Calculated properties

PBEsol run on orthorhombic PtNb8 (space group Fmmm, #69) finished: bulk modulus = 201 GPa
PET-OMat-S (machine-learned potential) run on CuCoCl3I (space group P1) finished: bulk modulus = 6 GPa
MEAM (force field) run on hexagonal Fe3Mn (space group P63/mmc, #194) finished: bulk modulus = 160 GPa
PBEsol run on orthorhombic Bi2Zr3As (space group Cmcm, #63) finished: bulk modulus = 107 GPa
PET-OMat-S (machine-learned potential) run on trigonal CrWSi3C5 (space group P3m1, #156) finished: bulk modulus = 187 GPa
MACE-MPA-0 (machine-learned potential) run on rhombohedral Sn3In2Ni3 (space group R-3m, #166) finished: bulk modulus = 71 GPa
MACE-MPA-0 (machine-learned potential) run on hexagonal InPd (space group P6/mmm, #191) finished: bulk modulus = 82 GPa
PET-OMat-S (machine-learned potential) run on tetragonal Ru4TaGe3 (space group I4/mmm, #139) finished: bulk modulus = 209 GPa
SevenNet-l3i5 (machine-learned potential) run on Zr3Ga5 (space group Pmmm) (remark: doubtful: it relaxed to a cell whose proportions differ from the given one's by over 8%) finished: bulk modulus = 104 GPa
PBEsol run on tetragonal AuPt4Ti5 (space group P4/mmm, #123) finished: bulk modulus = 205 GPa
r²SCAN run on rhombohedral VLi3SSe3 (space group R3m, #160) finished: bulk modulus = 11 GPa
PBEsol run on orthorhombic NpLi3Se4 (space group Fmmm, #69) finished: bulk modulus = 42 GPa